Calculated properties

InGa₂Al₃N₆ (space group Cm) | PBE | me* 0.21 m_e
Sn7ZnO8 (space group Pmm2), -0.5% biaxial strain in the (001) plane | LDA | me* 0.39 m_e